Ag2Te3 (P21212) | DFT (r2SCAN) | optical permittivity ε_opt: 17.01